{"formula": "C₈H₆FKO₃", "sg": "P2₁/c", "xc": "r²SCAN+rVV10", "average partial charge on potassium by Bader partitioning [e]": 0.88, "average partial charge on hydrogen by Bader partitioning [e]": 0.08, "average partial charge on carbon by Bader partitioning [e]": 0.39, "average partial charge on oxygen by Bader partitioning [e]": -1.26, "average partial charge on fluorine by Bader partitioning [e]": -0.69}